{"compound": "RbCu3Se2", "space_group": "C2/m", "method": "r2SCAN+rVV10", "calculated smallest valence-to-conduction band separation at the same k-point [eV]": 0.37}
{"compound": "RuBeGe", "space_group": "I4mm", "method": "HSE06 hybrid DFT", "calculated smallest valence-to-conduction band separation at the same k-point [eV]": 1.05}